{"compound": "NiPdO2", "space_group": "R-3m", "method": "r2SCAN linear response, Monte Carlo", "AFM transition temperature T_N from linear-response Jij [K]": 635}
{"compound": "GaMoO3 (gallium molybdenum oxide)", "space_group": "R-3, no. 148", "system": "transition: Néel", "method": "r2SCAN linear response, Monte Carlo", "AFM transition temperature T_N from linear-response Jij [K]": 775}
{"compound": "Ni4FeO5 (nickel iron oxide)", "space_group": "C2/m, no. 12", "method": "r2SCAN linear response, Monte Carlo", "AFM transition temperature T_N from linear-response Jij [K]": 441}
{"compound": "NiFe3O5F", "space_group": "P2_1, no. 4", "system": "transition: Néel", "method": "r2SCAN+U linear response, Monte Carlo", "AFM transition temperature T_N from linear-response Jij [K]": 649}